Calculated properties

Zn-site W with added H close to the a-HfO₂/a-InGaZn₄O₇ interface, distance from interface 1 into the amorphous InGaZn₄O₇: 2.7 Å
functional: HSE06
remark: one site in one model; the glass itself may hold the carrier; includes a wider rearrangement of the stack; an unsure charge correction; its depth differs with its charge; not checked against measurements
+5/+4 trap level above the valence band edge of amorphous InGaZn₄O₇: 2.44 eV

carbon on the oxygen site near the interface of a-Al₂O₃ on a-InGaZn₄O₇, distance from interface 1 into the amorphous InGaZn₄O₇: 1.9 Å
functional: HSE06
remark: one site in one model; a metastable level; the glass itself may hold the carrier; includes a wider rearrangement of the stack; this method missed its lab check
+4/+3 trap level above the valence band edge of amorphous InGaZn₄O₇: 2.41 eV
+3/+2 trap level above the valence band edge of amorphous InGaZn₄O₇: 2.11 eV
+1/0 trap level above the valence band edge of amorphous InGaZn₄O₇: 2.29 eV
-1/-2 trap level above the valence band edge of amorphous InGaZn₄O₇: 2.30 eV